DFT results

With RPBE//rev-vdW-DF2, we obtain for H<sub>2</sub>* + O* → OH* + H* on Ru(0001) an activation barrier from the separately adsorbed reactants of 1.08 eV.

Calculations on the gas-phase dipolar dissociation e⁻ + CuS → Cu⁺ + S⁻ + e⁻ with r²SCAN-D4//ωB97X-D3(BJ) (remark: not checked against measurements) yield a thermochemical threshold energy at 0 K of 9.32 eV.

With CCSD(T)//ωB97X-D3(BJ), we obtain for electron-impact cracking of MoO<sub>2</sub>Cl(NH<sub>2</sub>) gas to MoOCl(NH<sub>2</sub>)⁺ + O + 2e⁻ (remark: not checked against measurements; some of this molecule's thresholds have a large triples correction) a thermochemical threshold energy at 0 K of 14.54 eV.

With PBEsol on HSE06 geometries, we obtain for a Ni substitutional on Ga in wurtzite gallium nitride (charge -1, spin 1, about C1 symmetry, nucleus: N with 3 Ga at 1.90 to 1.92 Å and 1 Ni at 2.01 Å, 2.01 Å from the atom with the most spin, the higher in isotropic coupling's size of 2 such) an isotropic ¹⁴N hyperfine coupling a of 9.24 MHz, an axial ¹⁴N hyperfine coupling b (A∥ = a + 2b) of 2.79 MHz, a quadrupole coupling eQVzz/h of ¹⁴N of -0.45 MHz and a net spin on the atom (in its Voronoi cell) of 0.121 electrons.

With B2GP-PLYP-D3(BJ)//ωB97X-D3(BJ), we obtain for the gas-phase dissociative ionization e⁻ + Te(NMe2)(OH) → Te(OH) + NMe2⁺ + 2 e⁻ (remark: not checked against measurements; a ground state's spin is unsure; the ion is taken intact, though it has a lower isomer) a thermochemical threshold energy at 0 K of 10.81 eV.

With harmonic transition-state theory on rev-vdW-DF2, we obtain for SiBr<sub>2</sub>CH<sub>3</sub>* dissociation to SiBrCH<sub>3</sub>* + Br* at the (110) surface of molybdenum (remark: this method missed its lab check on barriers; a reactant or product has no intact minimum; further bonds break past the saddle) a log10 of the forward rate constant in s⁻¹ (200 °C) of 11.1, a log10 of the forward rate constant in s⁻¹ (300 °C) of 11.3 and a log10 of the forward rate constant in s⁻¹ (400 °C) of 11.5.

Calculations on the reaction O-H* + (O)2Si(SiCl3)Cl* → (O)3Si(SiCl3)* + HCl (later ligand exchange; following O-H* + Si2Cl6 → O-Si(SiCl3)Cl2* + HCl and then O-H* + O-Si(SiCl3)Cl2* → (O)2Si(SiCl3)Cl* + HCl; the grafted Si is bonded to two O of the surface; SiCl3 = trichlorosilyl) on amorphous SiO<sub>2</sub> with 4.1 OH/nm² (1.45 nm² simulation cell) with HSE06-D3(BJ)//r²SCAN+rVV10 (remark: r2SCAN+rVV10 missed its lab check on barriers; may be largely strain; one patch of a glass that a learned potential made) yield an activation barrier of 2.96 eV and a reverse barrier (from the adsorbed products) of 0.96 eV.

Calculations on the reaction [C6H6N]* + Hf(MeCp)2Me(OMe) → Me* + [C6H6N]Hf(MeCp)2(OMe) (Hf(MeCp)2Me(OMe) = methoxo(methyl)bis(methylcyclopentadienyl)hafnium) at a full inhibitor layer of aniline (bound by aniline + OH* → C6H6N* + H2O; 4.2 per nm²), less one molecule per cell, on amorphous HfO2 with 6.7 OH per nm² (1.19 nm² cell) with r²SCAN+rVV10 (remark: one patch of a glass that a learned potential made) yield a Bader charge of the reacting N atom at the transition state of -1.30 e and a Bader charge of the reacting C atom at the transition state of -0.44 e.

Calculations on Mg and Ti co-doped wurtzite AlN (8.33% and 8.33% of cation sites, respectively) (zero stress, one Al<sub>40</sub>Mg<sub>4</sub>Ti<sub>4</sub>N<sub>48</sub> special quasirandom structure (SQS), single-domain) with PBEsol (remark: the same calculation in r2SCAN+rVV10 missed its lab check) yield a piezoelectric constant d33 of 9.7 pm/V, a piezoelectric constant d31 of -3.6 pm/V, a piezoelectric constant d15 of -2.8 pm/V and a piezoelectric constant d33,f of a clamped film (along c) of 6.78 pm/V.

With B3LYP-D4/C-PCM, we obtain for TS1 (aqueous Ga–P cleavage by OH⁻, Ga(OH)<sub>2</sub>(H<sub>2</sub>O)-PH<sub>2</sub> cluster model of GaP) (4 further explicit waters, etchant at 1 mol/L, hydrolysis; at this point: Ga-O forms and Ga-P breaks) (remark: the vibrations don't confirm a saddle) a Ga-P distance (bond to the leaving group) of 3.701 Å, a magnitude of the imaginary frequency of 19 cm-1, a Ga-O distance (forming bond) of 1.951 Å and an angle between the forming bond and the bond to the leaving group of 161 degrees.

Calculations on a Zn atom (bonded to 4 O; 2.57 Å from the defect) at an O vacancy holding two H (charge 0; as two H on metals; the missing O was bonded to 1 In, 1 Ga and 2 Zn; nearest metals Zn at 1.7 Å, Ga at 1.9 Å, Zn at 2.3 Å, In at 2.4 Å and Zn at 3.5 Å) in a-In–Ga–Zn–O with cation ratio In:Ga:Zn = 1:3:2 with LAK on r²SCAN geometries (remark: such values missed their lab check; a learned potential made the glass) yield a quadrupole coupling C_Q of ⁶⁷Zn of 19.2 MHz.

Calculations on a Zn atom (bonded to 3 O; to 4 O without the defect; 2.89 Å from the defect) at interstitial H (charge -1; as H on metal; nearest metals Ga at 1.5 Å, Zn at 2.2 Å, Zn at 2.3 Å, Zn at 2.9 Å and Zn at 3.4 Å) in amorphous Ga-Zn oxide (Ga:Zn = 1:2) with LAK on r²SCAN geometries (remark: such values missed their lab check; a learned potential made the glass; usually not the lowest form at this charge) yield a quadrupole coupling C_Q of ⁶⁷Zn of 46.3 MHz.

With rev-vdW-DF2, we obtain for an ordered monolayer of the alkyne C6H10 (Si-H* + R-C≡CH → Si-CH=CHR*, R = butyl) on Si(111) surface whose outermost atoms are each bonded to one terminal H (remark: this kind of calculation missed its lab check) a packing density with the lowest energy per molecule (out of 3.13, 3.91 and 5.21) of 3.91 molecules/nm².

With rev-vdW-DF2//r²SCAN+rVV10, we obtain for a neutral Mg atom on Al's site in clean AlN(10-10) (1.23 nm² cell) (remark: r2SCAN+rVV10 missed its lab check; a carrier lies partly on the slab's underside; may include the trapping of the dopant's carrier) a segregation energy from the sixth atomic layer to the top atomic layer (negative if favourable) of -1.42 eV, a segregation energy from the sixth atomic layer to the second atomic layer (negative if favourable) of 0.15 eV, a segregation energy from the sixth atomic layer to the third atomic layer (negative if favourable) of -0.28 eV and a segregation energy from the sixth atomic layer to the fourth atomic layer (negative if favourable) of -0.09 eV.

Calculations on polar orthorhombic (space group No. 29) HfO<sub>2</sub> with Y on 6.25% of cation sites, compensating V_O on 1.56% and uncompensated V_O on 1.56% of O sites (fully relaxed, one Hf<sub>30</sub>Y<sub>2</sub>O<sub>62</sub> SQS, lowest unconstrained polarization switching pathway found for 32 f.u.) with LDA (remark: not checked against measurements; a path that begins at a vacancy wasn't tried) yield a switching barrier of 47.7 meV per formula unit.

With HSE06, we obtain for a regular Al-O bond near the interface of Al2O3 on GaN(0001) (1.6 Å into the amorphous Al2O3 from interface 1, the Ga face, (0001), of GaN against Al2O3, total charge 0, reaction: among the atoms of Al-O + H2, a step that breaks Ga-O, O-Al and H-H and forms Ga-H and O-H) (remark: one path at one site in one model; not checked against measurements) an energy of the initial state relative to the neutral site alone and H2 in the gas of 0.93 eV and an energy of the final state relative to the neutral site alone and H2 in the gas of 1.32 eV.

Calculations on H interstitial in 1:2:1 (In:Ga:Zn) amorphous In-Ga-Zn oxide (171-atom model no. 5, E<sub>F</sub> = E<sub>CBM</sub>, chemical potential from ½H<sub>2</sub>) with HISS (remark: a learned potential made the glass; not checked against measurements; includes a lasting rearrangement of the glass) yield a formation energy at the most stable site (charge -1, as a hydroxyl beside two trapped electrons) of -0.87 eV.

With LAK + Boltzmann transport with a constant mean free path, we obtain for Ga2 Zr1 [Cmmm] (r²SCAN geometry, a < c < b setting) (remark: not checked against measurements) a transverse orbital magnetoresistance Δρ/ρ (averaged over three axes, with field times mean free path at 100 T nm) of 2.2 %, a transverse orbital magnetoresistance Δρ/ρ (averaged over three axes, with field times mean free path at 1000 T nm) of 54 %, a longitudinal orbital magnetoresistance Δρ/ρ (averaged over three axes, with field times mean free path at 100 T nm) of 0.93 % and a longitudinal orbital magnetoresistance Δρ/ρ (averaged over three axes, with field times mean free path at 1000 T nm) of 18 %.

Calculations on the gas-phase dissociation TiCl2Br2 → TiCl2Br + Br with r²SCAN-D4//ωB97X-D3(BJ) (remark: not checked against measurements) yield a bond dissociation energy at 0 K of 3.52 eV.

Calculations on gaseous CH2(SiMe3)2⁺ (doublet, cation of: bis(trimethylsilyl)methane) with ωB97X-D3(BJ) yield a shortest C-H bond length of 1.098 Å, a longest C-H bond length of 1.106 Å, a shortest C-Si bond length of 1.848 Å and a longest C-Si bond length of 1.974 Å.

Calculations on a Si atom (bonded to 1 H at 1.46 Å, 1 O at 1.64 Å and 2 Si at 2.32 to 2.34 Å; 0.7 Å into the Si from the interface) in a stack of SiO2 on Si(001) under 1.5% biaxial compression with HSE06 (remark: one small model of the interface) yield an intrinsic-atomic-orbital (IAO) charge of Si (ground state) of 0.70 e.

With rev-vdW-DF2//r²SCAN+rVV10, we obtain for the reaction SiMe3(NMe2) → SiMe3* + NMe2* (SiMe3(NMe2) = (dimethylamino)trimethylsilane) on bare WC(0001), ending in W (0.88 nm² cell) (remark: r2SCAN+rVV10 missed its lab check on barriers; a higher saddle may lie on the way; a lower, reacted state exists; an unconfirmed saddle) an activation barrier (from the adsorbed state) of 0.57 eV.

Calculations on crystalline InGaZnO<sub>4</sub> (R3m) at a substitutional Sn doping level of 1.4×10²¹/cm³ (In-site fraction 11.1%) (crystalline, Ga and Zn in distinct layers, ordered neutral dopants, lattice constants fixed at pristine r2SCAN values, SOC neglected) with HSE06 on r²SCAN geometries (remark: not checked against measurements) yield a Fermi level above the conduction band edge of 1.359 eV.

Calculations on Pca21-phase ZrO<sub>2</sub> doped with 6.25% La and 3.12% Ge (cation-site basis) and containing 1.56% compensating O vacancies (O-site basis) (relaxed lattice parameters and positions (zero stress), one Zr<sub>29</sub>La<sub>2</sub>GeO<sub>63</sub> SQS, no configurational averaging) with HSE06 (remark: the polar phase is strongly distorted) yield a mean static permittivity (at fixed strain) of 28.5, a static permittivity along the long axis a (at fixed strain) of 24.9, a static permittivity along b (at fixed strain) of 28.6 and a static permittivity along the polar axis c (at fixed strain) of 32.1.

Calculations on Hf<sub>0.5</sub>Zr<sub>0.5</sub>O<sub>2</sub> in the monoclinic P21/c structure, Y content 6.25% of cation sites, oxygen-vacancy content 1.56% compensating and 1.56% uncompensated, per oxygen site (relaxed lattice parameters and positions (zero stress), one Hf<sub>15</sub>Zr<sub>15</sub>Y<sub>2</sub>O<sub>62</sub> SQS, no configurational averaging) with LDA (remark: not checked against measurements) yield a shortest edge of the pseudocubic cell of 5.094 Å, a middle edge of the pseudocubic cell of 5.168 Å and a longest edge of the pseudocubic cell of 5.247 Å.

Calculations on the gas-phase reaction IrHF4 → IrF3 + HF with transition-state theory on PBE0-D3(BJ) (remark: not checked against measurements; spin-orbit coupling is treated only roughly; a ground state's spin is unsure) yield a log10 of the high-pressure rate constant in s⁻¹ (200 °C) of 6.1, a log10 of the high-pressure rate constant in s⁻¹ (300 °C) of 7.5 and a log10 of the high-pressure rate constant in s⁻¹ (400 °C) of 8.4.

With r²SCAN+rVV10, we obtain for antipolar orthorhombic Pbca Hf<sub>0.5</sub>Zr<sub>0.5</sub>O<sub>2</sub> with a lead cation fraction of 3.12% and a compensating oxygen-vacancy concentration of 1.56% of O sites (relaxed lattice parameters and positions (zero stress), one Zr<sub>16</sub>Hf<sub>15</sub>PbO<sub>63</sub> SQS, no configurational averaging) a mean Bader charge of Pb of 1.37 e, a mean Bader charge of Hf of 2.73 e, a mean Bader charge of Zr of 2.69 e and a mean Bader charge of O of -1.35 e.

With r²SCAN+rVV10, we obtain for 3.12 cat.% Sn-doped tetragonal HfO<sub>2</sub> (P42/nmc) with 3.12% uncompensated O vacancies per O site (relaxed lattice parameters and positions (zero stress), one Hf<sub>31</sub>SnO<sub>62</sub> SQS, no configurational averaging) a mean Bader charge of Sn of 0.43 e, a mean Bader charge of Hf of 2.72 e and a mean Bader charge of O of -1.37 e.

Calculations on the aqueous cleavage of the Sn-O bond of Sn(OH)3-OSi(OH)3 (a cluster model of a silicate of Sn) by acid hydrolysis with H3O⁺ (3 further explicit waters, etchant at 1 mol/L, hydrolysis) with LC-ωPBE-D3(BJ)/SMD//B3LYP-D4 (remark: this method missed its lab check; the metal has fewer neighbors than in many solids, so may react far more easily than its film; the metal may hold too few waters; ωB97M-V's barriers on metals are below measured ones; forms with a further bridge, which can be much lower, were left out) yield a Gibbs energy barrier at 25 °C (largest rise from the reactants or any minimum reached first) of 44.6 kJ/mol and a log10 of the Eyring rate per bond in s⁻¹ (25 °C, 1 mol/L of etchant) of 5.0.

Calculations on an adlayer of atomic C on Al-terminated θ-CuAl2(001) (1.46 nm² cell) with rev-vdW-DF2 (remark: the surface itself rearranges; at best metastable in rev-vdW-DF2) yield a work function (12.3 per nm²) of 4.55 eV and a mean Bader charge per adsorbate (12.3 per nm²) of -2.47 e.

Calculations on the gas-phase reaction SiMeCl3 + NH3 → SiMeCl2(NH2) + HCl with CCSD(T)//PBE0-D3(BJ) (remark: not checked against measurements; the barrier from the reactants' complex may be much higher) yield an activation enthalpy at 298 K (one step, from separated reactants) of 62.2 kJ/mol.

Calculations on a La substitutional on Si in β-silicon nitride with G₀W₀@r²SCAN + r²SCAN relaxation energies (remark: less sure for a partly filled d or f shell; the host's gap may be too narrow; not converged with the cell's size; not checked against measurements) yield a transition level above valence band (0/-1) of 2.19 eV.